DFT results

formula & symmetry & functional & result \\
\hline
RbMgVCl6 & C2 & r2SCAN+U+rVV10 & on-site magnetic moment m_V 1.75 μ_B \\
ScPaTe$_4$ & C2/m, #12 & r2SCAN+rVV10 shifted to the HSE06 gap & calculated absorption threshold measured from the band-gap energy 0.33 eV; direct optical absorption onset E$_{onset}$ at 10 μm⁻¹ 2.10 eV; direct contribution to the absorption coefficient at 589 nm 10 per μm; ideal solar conversion efficiency of a 0.5 micron thick PV cell without phonon-assisted absorption 22.7 % \\
YZrNi$_2$ & Amm2, #38 & r²SCAN & Y-site V$_{zz}$ -2.89 ×10²¹ V/m²; quadrupole asymmetry parameter for yttrium 0.90; Zr-site V$_{zz}$ 2.75 ×10²¹ V/m²; quadrupole asymmetry parameter for zirconium 0.78; Zr quadrupolar coupling constant C$_Q$ (absolute value) 11.7 MHz; frequency of the uppermost Zr NQR line 3.21 MHz \\
ZrRhIrSn & I$\bar{4}$m2, #119 & r²SCAN & Sn-site V$_{zz}$ 6.85 ×10²¹ V/m²; quadrupole asymmetry parameter for tin 0.00 \\